DFT results

gallium nitride, -1.5% biaxial strain in the (11-20) plane; HSE06@PBE; calculated smallest direct gap: 3.078 eV [expt.: unstrained GaN (P63mc): band gap = 3.44 eV (direct)]
Al$_2$PtCo [P2/m], +0.75% shear strain between [100] and [010]; DFT-PBE; calculated band gap: 0.00 eV